Computed values

formula & space group & method & N(E) within ~0.4 eV of E$_{F}$ [states/eV per atom] & spin polarization ratio near the Fermi energy [%] & max. atomic spin moment m$_{s}$ [μB] \\
\hline
Ru$_{4}$Co$_{4}$Cu$_{8}$Al$_{15}$Cd & No. 107 & GGA-PBEsol & 0.352 & 0.16 & 0.048 \\